DFT results

| compound | case | theory | remark | log10 of the rate of crossing the barrier in s⁻¹ (from the gas at 1 Torr, per free site, 100 °C) | log10 of the rate of crossing the barrier in s⁻¹ (from the gas at 1 Torr, per free site, 200 °C) | log10 of the rate of crossing the barrier in s⁻¹ (from the gas at 1 Torr, per free site, 300 °C) | log10 of the rate of crossing the barrier in s⁻¹ (from the gas at 1 Torr, per free site, 400 °C) | log10 of the rate constant of crossing the barrier in s⁻¹ (from the adsorbed state, 100 °C) | log10 of the rate constant of crossing the barrier in s⁻¹ (from the adsorbed state, 200 °C) |
|---|---|---|---|---|---|---|---|---|---|
| α-cristobalite SiO2(101) with 4.9 single silanols per nm² | reaction B-O-H* + InMe3 → B-O-InMe2* + CH4 (next cycle's ligand exchange; following O-H* + BCl3 → O-BCl2* + HCl and then O-BCl2* + H2O → O-BCl(OH)* + HCl and then O-BCl(OH)* + H2O → O-B(OH)2* + HCl; the grafted B is bonded to one O of the surface), 1.63 nm² cell | transition-state theory on r2SCAN+rVV10 | this method missed its lab check on barriers | 2.9 | 2.2 | 1.7 | 1.4 | 5.2 | 6.8 |